Calculated properties

We ran HISS on interstitial O near the interface of amorphous Al2O3 on bixbyite In2O3(001) (2.7 Å into the amorphous Al2O3 from interface 2, bonded to 1 Al + 1 In + 1 O at charge +2, bonded to 3 Al at charge -2) (remark: one site in one model; a metastable level in HSE06; its depth differs with its charge; the same calculation in HSE06 missed its lab check) and found that its +1/0 transition level above the VBM of bixbyite In₂O₃ is 1.50 eV.